DFT results

r2SCAN+D3(BJ) run on GaTe in #160, free-standing 2D crystal, 1 layer (remark: doubtful: it includes the strain energy of another functional's geometry) finished: cleavage energy = 0.23 J/m²